First-principles data

## GeS, sheet, +1% biaxial strain in its plane
SevenNet-0 (machine-learned potential) results
strain energy per atom: 1.001 meV/atom
average in-plane stress (tensile positive): 0.390 N/m

## tetragonal PTO (P4mm), (001)-plane biaxial strain: +2%
LDA results
strain energy per atom: 7.148 meV/atom
direction-averaged in-plane stress σip (positive for tension): 4.912 GPa

## wurtzite boron nitride, (10-10)-plane biaxial strain: -1%
non-SCC DFTB (tight binding) results
strain energy per atom: 2.985 meV/atom
direction-averaged in-plane stress σip (positive for tension): -7.720 GPa

## CoNiSi4 (R-3m), biaxially strained by -2.4% in the (0001) plane, cell otherwise fixed
GFN1-xTB (tight binding) results
strain energy per atom: 16.00 meV/atom
direction-averaged in-plane stress σip (positive for tension): -8.167 GPa

## TiMo (Cmmm), sheared by +3.38% between the [100] and [010] axes
PET-OMAD-S (machine-learned potential) results
strain energy per atom: 1.781 meV/atom
tangential stress: 1.135 GPa

## Pb5SSeTe3 (I4mm), +0.8% [001] uniaxial strain
LDA results
strain energy per atom: 0.561 meV/atom
σ (uniaxial, tension positive): 0.690 GPa

## Mg2Cd2SeTe3 (Fmm2), (001)-plane biaxial strain: +0.8%
GGA-PBEsol results
strain energy per atom: 0.423 meV/atom
direction-averaged in-plane stress σip (positive for tension): 0.296 GPa

## HZO (HfZrO4) (P-4m2), +1.6% strain along [110], no Poisson relaxation
PET-OMat-S+D3(BJ) (machine-learned potential) results
strain energy per atom: 4.055 meV/atom
σ (uniaxial, tension positive): 7.217 GPa